Relaxed structures from a DFT study of these cases:
- an O vacancy with added N near the interface of amorphous La2O3 on amorphous HfO2
- an O vacancy near the interface of amorphous La2O3 on amorphous HfO2

They can include metastable forms and reference structures, such as a clean host or a free molecule. Learned potentials proposed many of the starting structures, and made any amorphous part.

A periodic cell (Hf40La36NO133, charge +1), relaxed in r2SCAN:
210
Lattice="11 0 0 0 11 0 0 0 24.8596" pbc="T T T"
La 1.94 9.245 0.049
O 8.242 2.219 0.318
O 4.421 6.191 0.291
Hf 9.607 7.159 0.29
La 1.125 4.818 0.43
O 0.513 7.487 0.795
La 7.61 10.607 0.9
O 0.669 10.876 0.861
La 4.434 1.964 1.095
La 7.506 4.4 1.387
O 8.821 8.565 1.409
O 0.265 2.992 1.52
O 9.497 5.615 1.611
O 5.881 8.616 1.56
O 2.86 8.603 2.017
O 6.034 0.609 2.302
O 4.33 3.724 2.514
La 4.021 6.037 2.765
O 1.537 5.615 2.912
La 0.758 0.769 2.963
O 6.403 5.844 2.986
O 3.246 0.853 3.149
La 0.82 7.869 3.23
La 4.548 9.792 3.194
O 9.427 0.201 3.393
La 7.729 7.779 3.377
O 8.064 3.482 3.474
La 10.53 4.19 3.586
La 7.536 1.238 4.086
O 9.795 7.747 4.395
O 1.075 9.938 4.414
O 0.998 2.589 4.497
La 3.46 2.78 4.543
O 6.67 9.492 4.534
O 3.918 8.158 4.896
La 6.516 4.613 5.021
O 4.138 5.06 4.984
O 5.791 2.413 5.554
La 9.874 10.005 5.635
O 7.34 6.641 5.729
O 10.029 4.289 5.83
O 8.575 0.903 6.234
La 2.651 10.392 6.173
La 2.743 6.361 6.513
O 0.718 7.464 6.473
La 5.745 8.252 6.467
La 9.601 6.452 6.6
O 2.786 1.787 6.655
La 0.463 2.536 6.867
O 5.084 10.415 7.091
O 0.582 10.717 7.125
La 6.648 1.108 7.478
O 9.12 8.739 7.583
O 1.717 4.423 7.652
O 3.109 8.53 7.745
O 4.474 5.555 7.968
La 3.887 3.282 8.258
La 0.636 8.729 8.488
O 6.479 2.967 8.941
O 9.591 5.994 8.943
O 5.944 8.021 9.022
O 0.526 2.219 9.288
La 4.338 9.808 9.332
O 7.449 0.034 9.52
O 4.272 1.162 9.529
La 8.094 8.733 9.637
La 7.791 4.737 9.851
La 0.584 4.843 9.895
O 2.072 10.177 9.943
La 4.039 6.474 10.008
O 1.762 6.999 9.963
La 9.689 0.888 10.228
O 3.074 4.011 10.375
O 10.238 9.549 10.35
O 9.497 3.539 10.633
La 2.127 1.299 10.717
La 6.069 1.635 11.084
O 3.962 8.524 11.521
La 1.349 8.786 11.718
O 6.296 3.784 11.805
O 7.783 6.11 11.773
O 8.315 1.384 12.117
O 0.076 1.119 12.228
O 3.861 1.594 12.33
O 10.801 7.081 12.339
O 7.706 9.714 12.349
O 1.056 4.634 12.405
O 4.614 5.873 12.364
La 3.327 3.897 12.78
La 9.888 3.178 12.913
La 8.717 7.839 13.088
Hf 6.601 5.215 13.167
O 2.094 10.67 13.177
Hf 4.286 7.693 13.295
O 2.281 7.456 13.535
Hf 8.061 0.166 13.633
O 6.029 0.827 13.63
Hf 0.784 6.154 13.769
O 6.264 7.329 13.762
Hf 3.885 0.366 13.979
O 9.908 9.892 14.147
Hf 0.48 0.458 14.164
N 7.708 3.485 14.189
O 4.426 9.438 14.397
O 5.21 4.366 14.545
O 9.648 1.442 14.589
O 1.238 2.282 14.587
O 10.634 4.62 14.714
O 7.937 6.027 14.796
O 2.401 5.041 14.876
O 4.053 2.037 15.028
Hf 6.153 2.403 15.037
O 10.358 7.289 15.038
O 4.448 7.09 15.5
O 7.652 9.056 15.483
O 7.519 0.875 15.725
O 8.029 3.613 15.718
Hf 6.577 7.234 15.802
O 2.656 10.856 15.858
Hf 1.133 3.711 15.95
Hf 4.078 4.979 16.12
Hf 9.431 5.539 16.101
Hf 9.723 8.95 16.085
O 10.989 10.97 16.236
O 5.101 0.091 16.391
Hf 3.934 9.116 16.373
Hf 9.387 1.38 16.669
O 5.469 2.949 16.923
O 2.91 3.471 16.886
O 0.398 5.685 16.899
O 8.663 7.247 17.043
Hf 6.815 10.34 17.025
O 10.679 2.919 17.132
Hf 3.725 1.549 17.17
O 5.912 5.602 17.206
O 2.23 8.387 17.182
O 5.734 8.53 17.239
O 8.818 10.463 17.465
Hf 1.456 10.328 17.58
O 3.317 6.084 17.654
O 10.852 8.918 17.77
Hf 7.084 3.755 17.866
O 1.82 1.393 18.016
O 8.758 4.91 17.963
O 8.003 1.998 18.093
O 3.503 10.356 18.226
Hf 1.399 6.646 18.307
O 1.405 4.545 19.005
Hf 4.802 6.284 18.983
O 6.249 10.405 18.97
O 10.112 1.071 19.105
O 4.555 1.722 19.138
Hf 0.567 2.671 19.161
Hf 8.869 6.534 19.179
O 8.473 8.517 19.236
Hf 9.849 10.028 19.344
O 6.825 6.535 19.605
O 0.935 10.334 19.575
O 10.824 6.977 19.652
O 6.964 3.478 19.802
O 4.402 4.588 19.843
Hf 4.454 10.831 19.942
O 2.69 6.684 20.091
O 4.761 7.991 20.07
Hf 6.664 8.668 20.118
Hf 8.435 1.903 20.312
O 9.917 3.352 20.27
O 1.692 2.639 20.838
Hf 5.204 2.874 20.785
Hf 2.397 4.712 20.832
O 8.464 10.8 20.755
O 10.326 9.161 21.245
O 3.148 9.695 21.166
O 9.028 5.893 21.258
O 5.745 10.009 21.387
O 0.61 5.25 21.485
Hf 1.213 9.986 21.49
O 6.697 1.729 21.573
O 4.111 1.1 21.65
Hf 3.587 7.676 21.841
O 7.513 7.979 21.773
Hf 10.787 7.065 21.925
O 3.687 3.53 22.047
O 6.082 4.281 22.249
Hf 10.099 4.076 22.26
O 9.074 2.226 22.35
O 1.512 8.158 22.428
Hf 7.317 5.974 22.464
Hf 8.515 9.614 22.514
O 2.955 5.882 22.583
O 1.068 0.477 22.702
O 5.345 6.721 22.672
Hf 2.439 2.071 22.857
Hf 4.966 10.741 23.106
O 9.636 8.114 23.329
Hf 7.24 2.594 23.434
O 0.626 3.169 23.352
O 8.365 4.421 23.386
Hf 4.466 4.803 23.608
O 10.574 5.794 23.636
O 4.094 8.854 23.637
O 6.684 9.467 23.819
O 9.057 10.782 23.932
O 3.341 0.614 24.114
O 6.048 1.008 24.169
O 3.042 3.463 24.442
O 7.392 6.648 24.423
La 10.453 1.492 24.566
Hf 5.675 7.791 24.63
O 5.84 3.647 24.684

A periodic cell (Hf40La36NO133, charge +3), relaxed in r2SCAN:
210
Lattice="11 0 0 0 11 0 0 0 24.8596" pbc="T T T"
La 2.001 9.179 0.083
O 8.294 2.187 0.341
O 4.433 6.2 0.267
Hf 9.694 7.142 0.336
La 1.219 4.707 0.356
O 0.619 7.363 0.828
La 7.63 10.605 0.925
O 0.747 10.841 0.879
La 4.391 1.978 1.098
La 7.628 4.375 1.379
O 8.924 8.565 1.439
O 0.299 3.025 1.527
O 5.944 8.634 1.554
O 9.522 5.678 1.739
O 2.919 8.531 2.044
O 6.019 0.659 2.308
O 3.725 3.777 2.373
La 3.983 6.042 2.778
La 0.738 0.776 2.97
O 6.362 5.752 2.951
La 4.569 9.79 3.197
O 3.236 0.808 3.261
La 7.724 7.727 3.336
La 0.766 7.905 3.267
O 9.418 0.195 3.391
O 8.091 3.467 3.48
La 10.579 4.233 3.679
O 1.536 5.793 3.655
La 7.54 1.251 4.078
O 1.029 9.955 4.432
La 3.392 2.799 4.544
O 9.733 7.791 4.451
O 6.654 9.445 4.505
O 0.944 2.555 4.558
O 4.231 5.014 4.95
O 3.887 8.162 4.925
La 6.556 4.596 5.033
O 5.783 2.402 5.57
La 9.835 10.003 5.625
O 7.325 6.642 5.725
O 9.935 4.247 5.895
La 2.618 10.419 6.13
O 8.54 0.905 6.261
La 2.655 6.341 6.333
La 5.718 8.235 6.423
O 0.671 7.475 6.513
La 9.58 6.452 6.579
O 2.734 1.804 6.69
La 0.383 2.469 6.921
O 5.075 10.422 7.087
O 0.56 10.708 7.122
La 6.62 1.117 7.459
O 9.07 8.734 7.592
O 1.636 4.374 7.742
O 3.05 8.527 7.737
O 4.372 5.557 7.899
La 3.814 3.291 8.245
La 0.623 8.734 8.481
O 9.579 6.004 8.951
O 5.889 7.998 8.998
O 6.431 2.919 9.106
La 4.262 9.789 9.262
O 0.382 2.02 9.354
O 7.373 0.021 9.574
O 4.182 1.147 9.558
La 8.045 8.65 9.562
La 7.893 4.677 9.803
La 0.613 4.907 9.915
La 4.03 6.504 9.909
O 1.754 7.024 10.002
O 2.022 10.185 9.975
La 9.644 0.763 10.349
O 3.076 4.029 10.411
O 10.19 9.453 10.426
O 9.554 3.586 10.736
La 2.076 1.286 10.774
La 5.959 1.436 11.02
O 3.968 8.555 11.515
O 7.732 6.225 11.614
La 1.381 8.788 11.734
O 6.481 3.596 12.048
O 10.926 1.075 12.3
O 4.727 5.891 12.318
O 10.841 7.03 12.347
O 7.961 10.037 12.271
O 3.877 1.621 12.358
O 8.01 1.875 12.52
O 1.087 4.627 12.463
La 3.337 3.917 12.801
La 8.86 7.974 12.947
La 10.066 3.218 12.978
N 7.374 3.04 13.106
Hf 6.616 5.476 13.082
O 2.075 10.756 13.162
Hf 4.304 7.739 13.283
O 2.321 7.45 13.539
O 6.01 0.738 13.734
O 6.357 7.483 13.675
Hf 0.812 6.175 13.845
Hf 8.067 0.101 13.898
Hf 3.883 0.403 14.031
O 9.999 9.87 14.195
Hf 0.497 0.465 14.275
O 4.373 9.447 14.391
O 5.446 4.389 14.502
O 9.59 1.419 14.637
O 1.199 2.34 14.595
O 7.917 5.902 14.676
O 10.65 4.634 14.756
O 2.474 5.035 14.88
O 4.122 2.124 15.03
Hf 6.179 2.446 15.012
O 10.331 7.282 14.988
O 7.665 9.27 15.315
O 4.548 7.055 15.431
O 7.471 0.975 15.806
Hf 6.649 7.304 15.755
O 2.626 10.893 15.827
Hf 1.173 3.761 16.015
O 8.123 3.512 16.058
Hf 4.2 4.951 16.126
Hf 9.379 5.49 16.116
Hf 9.717 8.94 16.095
O 10.994 0.058 16.299
O 5.07 0.124 16.382
Hf 3.94 9.142 16.378
Hf 9.342 1.494 16.788
O 8.534 7.292 16.849
O 5.469 3.072 16.899
O 2.95 3.489 16.904
O 0.394 5.713 16.878
O 5.79 8.59 17.14
Hf 6.802 10.422 17.073
Hf 3.756 1.593 17.225
O 10.716 2.97 17.182
O 5.987 5.656 17.195
O 2.252 8.398 17.173
O 8.812 10.447 17.446
O 3.376 6.077 17.604
Hf 1.459 10.352 17.59
O 10.863 8.91 17.749
Hf 7.145 3.773 17.861
O 1.86 1.412 18.039
O 8.809 5.009 18.052
O 7.885 1.891 18.21
O 3.516 10.37 18.212
Hf 1.437 6.628 18.308
O 10.103 1.083 19.032
O 1.437 4.544 18.989
Hf 4.844 6.279 18.974
O 6.256 10.374 18.993
O 4.617 1.714 19.135
Hf 0.59 2.671 19.184
O 8.501 8.481 19.199
Hf 8.908 6.507 19.338
Hf 9.847 10.022 19.333
O 0.92 10.358 19.576
O 6.845 6.525 19.658
O 10.889 6.966 19.675
O 4.464 4.573 19.815
O 7.061 3.49 19.867
O 4.796 8.006 20.031
Hf 4.467 10.805 19.958
O 2.753 6.664 20.064
Hf 6.708 8.651 20.148
Hf 8.442 1.892 20.346
O 9.956 3.319 20.307
O 1.738 2.634 20.838
Hf 5.281 2.878 20.78
Hf 2.455 4.703 20.824
O 8.496 10.766 20.767
O 3.147 9.662 21.12
O 10.356 9.12 21.241
O 9.086 5.859 21.312
O 5.746 9.968 21.401
O 0.662 5.215 21.503
Hf 1.227 9.964 21.486
O 4.139 1.072 21.646
O 6.722 1.695 21.613
Hf 3.645 7.678 21.834
O 7.602 7.954 21.78
O 3.75 3.521 22.016
Hf 10.873 7.037 21.971
Hf 10.135 4.046 22.293
O 6.135 4.26 22.3
O 9.101 2.208 22.396
O 1.568 8.142 22.441
Hf 7.363 5.961 22.514
Hf 8.587 9.582 22.545
O 3.017 5.874 22.558
O 1.105 0.462 22.69
O 5.406 6.723 22.665
Hf 2.501 2.038 22.818
Hf 5.023 10.741 23.125
O 0.665 3.142 23.371
O 8.409 4.405 23.442
O 9.728 8.099 23.37
Hf 7.273 2.575 23.473
Hf 4.517 4.792 23.61
O 4.136 8.852 23.63
O 10.629 5.752 23.665
O 6.733 9.458 23.817
O 9.105 10.749 23.973
O 3.389 0.607 24.122
O 6.085 1.003 24.205
O 3.087 3.421 24.369
O 7.44 6.648 24.453
La 10.504 1.443 24.571
Hf 5.71 7.783 24.638
O 5.859 3.642 24.754

A periodic cell (Hf40La36NO133, charge +4, net moment 1 μB), relaxed in r2SCAN:
210
Lattice="11 0 0 0 11 0 0 0 24.8596" pbc="T T T"
La 1.95 9.253 0.013
O 4.439 6.212 0.268
Hf 9.591 7.153 0.268
O 8.258 2.25 0.371
La 1.11 4.826 0.408
O 0.526 7.46 0.719
La 7.627 10.595 0.944
O 0.646 10.837 0.867
La 4.45 1.957 1.116
La 7.469 4.436 1.435
O 0.289 2.99 1.506
O 8.891 8.543 1.466
O 5.908 8.655 1.537
O 9.515 5.599 1.58
O 2.845 8.609 2.024
O 6.072 0.615 2.372
O 4.412 3.732 2.523
La 3.994 6.035 2.714
O 1.513 5.667 2.884
La 0.764 0.738 2.961
O 6.384 5.917 3.007
O 3.25 0.842 3.124
La 0.732 7.909 3.098
La 4.554 9.794 3.2
O 9.418 0.191 3.44
La 7.742 7.811 3.431
O 8.043 3.53 3.519
La 10.547 4.218 3.542
La 7.575 1.282 4.108
O 1.013 2.586 4.434
La 3.452 2.768 4.513
O 9.819 7.727 4.467
O 1.039 9.922 4.463
O 6.661 9.492 4.611
O 4.077 5.077 4.93
La 6.444 4.665 5.029
O 3.889 8.25 5.004
O 5.75 2.465 5.659
La 9.893 9.982 5.696
O 10.138 4.315 5.807
O 7.344 6.656 5.769
La 2.63 10.345 6.206
O 8.632 0.93 6.313
La 2.753 6.418 6.432
La 5.743 8.248 6.525
O 2.775 1.73 6.6
La 9.592 6.414 6.616
La 0.459 2.492 6.748
O 0.69 7.407 6.713
O 5.121 10.39 7.239
O 0.58 10.665 7.213
La 6.646 1.105 7.447
O 1.841 4.39 7.559
O 4.579 5.668 7.805
O 9.19 8.786 7.767
O 3.091 8.533 7.87
La 4.001 3.312 8.099
La 0.588 8.692 8.619
O 6.41 2.994 8.909
O 9.615 5.679 8.916
O 5.972 8.014 9.141
O 0.419 2.301 9.165
La 4.235 9.844 9.406
O 4.189 1.201 9.553
La 0.786 4.82 9.589
O 7.403 0.214 9.656
La 7.982 8.922 9.713
La 7.692 4.745 9.767
La 4.135 6.501 9.899
O 1.821 6.942 10.026
La 9.617 1.139 10.086
O 1.918 10.139 10.128
O 3.413 4.214 10.193
O 9.044 3.185 10.624
La 2.011 1.384 10.7
O 10.144 8.698 10.921
La 5.954 1.725 11.039
O 3.96 8.538 11.602
O 1.264 3.708 11.744
O 6.191 3.841 11.784
La 1.495 8.54 11.83
O 10.859 1.23 12.022
O 8.234 5.688 11.988
O 7.443 9.4 12.2
O 3.722 1.611 12.341
O 4.765 5.964 12.402
La 10.226 3.852 12.593
La 3.395 3.955 12.609
O 8.164 1.236 12.686
O 0.225 6.361 12.767
La 9.178 7.685 12.809
Hf 6.605 5.267 13.136
O 1.836 10.668 13.248
Hf 4.482 7.76 13.359
O 5.826 0.767 13.685
N 8.263 2.181 13.657
O 6.52 7.308 13.768
Hf 7.481 10.491 13.765
Hf 0.152 0.558 13.867
O 2.502 7.595 13.863
Hf 3.673 0.401 14.01
O 9.548 10.144 14.014
O 9.447 2.065 14.308
O 1.172 2.169 14.52
O 5.559 4.149 14.545
O 4.567 9.532 14.454
Hf 0.998 6.457 14.583
O 10.739 4.634 14.761
O 2.502 4.922 14.832
O 7.961 5.616 14.852
O 10.564 7.837 14.898
O 4.004 2.054 15.076
Hf 6.153 2.178 15.216
O 4.635 6.974 15.436
O 7.606 9.087 15.455
O 7.667 0.724 15.653
Hf 6.77 7.132 15.837
Hf 1.194 3.545 15.881
O 2.775 10.78 15.89
O 10.844 0.079 16.045
Hf 9.686 9.241 15.998
Hf 4.23 4.842 16.122
O 7.997 3.294 16.225
Hf 9.341 5.078 16.24
Hf 3.895 8.988 16.368
O 5.334 0.497 16.486
O 0.46 5.846 16.684
Hf 9.187 1.541 16.885
O 2.903 3.495 16.935
O 8.661 7.006 16.928
O 5.353 3.084 16.958
O 10.576 3.122 17.062
O 2.172 8.331 17.112
Hf 3.718 1.592 17.243
O 5.74 8.542 17.178
Hf 6.778 10.359 17.162
O 5.985 5.576 17.252
Hf 1.412 10.391 17.482
O 8.749 10.483 17.506
O 3.393 6.052 17.554
O 10.814 9.074 17.668
O 1.707 1.445 17.843
Hf 6.992 3.733 18.017
O 8.739 4.804 18.194
O 3.501 10.353 18.173
O 7.703 1.787 18.265
Hf 1.439 6.577 18.297
O 10.055 1.128 18.889
O 1.358 4.568 18.944
Hf 4.796 6.253 18.987
O 6.206 10.358 19.049
O 8.422 8.525 19.136
O 4.522 1.711 19.177
Hf 0.543 2.701 19.158
Hf 8.875 6.547 19.179
Hf 9.829 10.039 19.299
O 10.847 6.998 19.545
O 0.907 10.433 19.517
O 6.816 6.507 19.664
O 4.432 4.524 19.808
O 7.008 3.429 19.974
O 2.743 6.631 20.021
O 4.751 7.983 20.033
Hf 4.414 10.79 19.962
Hf 6.658 8.623 20.163
O 9.935 3.264 20.308
Hf 8.383 1.867 20.423
O 1.709 2.631 20.763
Hf 2.409 4.701 20.823
O 8.501 10.804 20.76
Hf 5.194 2.838 20.857
O 3.096 9.649 21.073
O 9.053 5.898 21.227
O 10.327 9.125 21.173
O 0.615 5.245 21.438
O 5.686 9.947 21.413
Hf 1.188 9.981 21.433
O 4.084 1.065 21.666
O 6.656 1.648 21.69
Hf 3.612 7.695 21.833
O 7.582 7.978 21.778
Hf 10.799 7.062 21.92
O 3.656 3.513 22.054
Hf 10.101 4.072 22.261
O 6.038 4.276 22.272
O 9.06 2.22 22.405
Hf 7.313 5.957 22.426
O 1.523 8.152 22.384
O 2.978 5.881 22.529
Hf 8.551 9.618 22.542
O 5.364 6.753 22.647
O 1.077 0.448 22.683
Hf 2.438 2.044 22.873
Hf 5.009 10.77 23.133
O 0.636 3.158 23.321
O 9.714 8.165 23.337
O 8.351 4.428 23.351
Hf 7.244 2.592 23.513
Hf 4.457 4.798 23.622
O 10.563 5.79 23.595
O 4.11 8.879 23.613
O 6.723 9.48 23.806
O 9.05 10.804 23.96
O 3.351 0.62 24.125
O 6.059 1.002 24.269
O 7.422 6.674 24.387
O 3.048 3.467 24.453
La 10.46 1.496 24.585
Hf 5.702 7.81 24.607
O 5.844 3.66 24.708

A periodic cell (Hf40La36NO133, charge +3), relaxed in r2SCAN:
210
Lattice="11 0 0 0 11 0 0 0 24.8596" pbc="T T T"
O 4.465 6.225 0.225
Hf 9.646 7.145 0.206
O 8.294 2.224 0.332
La 1.136 4.786 0.451
O 0.606 7.414 0.602
O 0.76 10.848 0.871
La 7.691 10.61 0.957
La 4.479 2.017 1.071
La 7.617 4.384 1.349
O 6.023 8.626 1.511
O 9.063 8.566 1.455
O 0.252 2.999 1.559
O 9.528 5.694 1.646
O 2.951 8.52 1.959
O 6.034 0.657 2.293
O 4.136 3.734 2.496
La 3.963 6.079 2.641
O 6.35 5.818 2.847
O 1.484 5.634 2.892
La 0.648 7.878 2.941
La 0.758 0.765 2.959
La 4.606 9.796 3.092
La 7.786 7.655 3.242
O 9.387 0.295 3.319
O 3.239 0.778 3.469
O 8.069 3.55 3.509
La 10.531 4.192 3.688
La 7.491 1.325 4.101
O 0.986 9.787 4.215
O 9.834 7.612 4.408
O 6.968 9.573 4.381
O 0.897 2.547 4.53
La 3.289 2.946 4.553
La 6.371 4.689 4.94
O 4.032 5.245 4.919
O 4.112 8.439 4.967
La 9.752 9.974 5.389
O 7.308 6.653 5.577
O 5.762 2.542 5.702
La 2.723 10.614 5.888
O 10.117 4.247 6.019
O 8.568 0.951 6.204
La 6.121 8.572 6.335
La 2.816 6.863 6.401
O 2.672 1.909 6.627
La 9.557 6.434 6.577
O 0.539 10.787 6.702
La 0.206 2.215 6.994
O 0.642 7.305 6.982
O 5.143 10.61 7.048
O 8.693 8.793 7.377
La 6.7 1.219 7.537
O 2.839 8.978 7.587
O 3.845 5.57 7.957
La 3.757 3.256 8.282
La 0.561 9.193 8.433
O 1.402 3.284 8.764
O 5.757 7.974 8.792
O 9.061 6.207 8.902
O 10.814 0.832 9.155
La 4.25 9.886 9.213
O 6.363 2.984 9.267
O 3.998 1.235 9.525
La 7.953 8.235 9.46
O 6.942 10.977 9.656
La 8.053 4.492 9.95
La 4.202 6.472 10.045
O 1.988 7.147 10.033
O 2.023 10.224 10.037
La 0.825 5.113 10.173
La 1.683 1.427 10.459
La 9.242 0.298 10.602
O 3.273 4.234 10.578
O 10.047 9.072 10.558
O 9.962 3.598 10.679
La 5.746 1.472 11.071
O 7.544 6.304 11.482
O 4.069 8.577 11.565
La 1.465 8.736 11.715
O 10.925 1.028 12.273
O 3.641 1.474 12.335
O 10.953 6.835 12.26
O 7.95 9.907 12.31
O 7.926 1.61 12.386
O 7.549 3.849 12.415
O 4.718 5.888 12.437
O 1.126 4.515 12.507
La 8.989 7.926 12.795
La 3.312 3.794 12.867
N 7.111 2.619 12.997
La 10.033 3.146 12.956
Hf 6.587 5.589 13.124
Hf 4.328 7.756 13.343
O 1.982 10.512 13.363
O 2.353 7.402 13.556
O 6.439 7.583 13.682
O 5.923 0.55 13.767
Hf 0.853 6.122 13.884
Hf 7.987 10.982 13.944
Hf 3.779 0.321 14.019
Hf 0.417 0.415 14.222
O 9.934 9.82 14.191
O 5.497 4.259 14.406
O 4.341 9.395 14.532
O 9.502 1.362 14.588
O 1.176 2.272 14.597
O 10.649 4.567 14.733
O 7.893 5.875 14.732
O 2.485 4.984 14.886
O 10.348 7.255 14.92
O 4.079 2.057 14.988
Hf 6.121 2.327 14.979
O 4.696 6.864 15.361
O 7.661 9.247 15.399
O 7.446 0.933 15.814
Hf 6.698 7.325 15.761
O 2.701 10.931 15.943
Hf 1.189 3.7 16.005
O 8.19 3.463 16.065
Hf 4.267 4.902 16.107
Hf 9.391 5.407 16.111
Hf 9.725 8.891 16.082
O 0.001 0.06 16.263
O 5.113 0.139 16.501
Hf 3.957 9.216 16.511
Hf 9.324 1.502 16.748
O 5.469 3.045 16.845
O 0.415 5.697 16.829
O 2.968 3.468 16.895
O 8.6 7.244 16.878
Hf 6.836 10.412 17.139
Hf 3.736 1.577 17.233
O 10.701 2.975 17.174
O 6.013 5.59 17.244
O 2.262 8.403 17.199
O 5.796 8.554 17.194
O 8.851 10.459 17.426
O 3.407 6.06 17.558
Hf 1.433 10.368 17.587
O 10.863 8.918 17.735
Hf 7.144 3.733 17.834
O 1.83 1.427 18.037
O 8.8 4.971 18.051
O 7.859 1.838 18.194
Hf 1.456 6.604 18.276
O 3.486 10.382 18.283
O 10.089 1.101 19.035
O 1.443 4.536 18.967
Hf 4.852 6.26 18.956
O 6.255 10.383 19.04
O 4.603 1.73 19.145
Hf 0.575 2.674 19.182
O 8.463 8.509 19.164
Hf 8.903 6.531 19.264
Hf 9.834 10.041 19.314
O 10.884 6.961 19.621
O 0.901 10.395 19.562
O 6.851 6.515 19.709
O 7.046 3.473 19.841
O 4.445 4.567 19.814
O 2.748 6.66 20.027
O 4.785 7.999 20.003
Hf 4.471 10.831 19.988
Hf 6.692 8.643 20.157
Hf 8.438 1.9 20.33
O 9.939 3.333 20.295
O 1.717 2.637 20.845
Hf 5.269 2.884 20.781
Hf 2.452 4.703 20.808
O 8.495 10.788 20.758
O 3.135 9.677 21.103
O 10.352 9.13 21.19
O 9.087 5.886 21.254
O 5.728 9.952 21.421
O 0.661 5.225 21.474
Hf 1.216 9.981 21.46
O 6.714 1.693 21.61
O 4.14 1.086 21.667
Hf 3.643 7.697 21.792
O 7.612 7.986 21.781
Hf 10.861 7.048 21.908
O 3.725 3.519 22.027
Hf 10.143 4.053 22.273
O 6.107 4.277 22.257
O 9.106 2.207 22.388
Hf 7.353 5.964 22.421
O 1.564 8.15 22.39
O 3.028 5.893 22.515
Hf 8.582 9.625 22.526
O 5.411 6.755 22.627
O 1.124 0.445 22.716
Hf 2.476 2.067 22.849
Hf 5.038 10.773 23.132
O 9.74 8.146 23.303
Hf 7.283 2.589 23.446
O 0.659 3.144 23.366
O 8.387 4.42 23.376
Hf 4.495 4.809 23.585
O 10.584 5.762 23.605
O 4.155 8.878 23.608
O 6.76 9.494 23.813
O 9.121 10.758 23.981
O 3.402 0.629 24.141
O 6.108 1.022 24.218
O 3.079 3.477 24.419
O 7.476 6.681 24.383
La 10.503 1.469 24.581
Hf 5.742 7.808 24.575
O 5.871 3.663 24.707
La 2.016 9.243 24.837
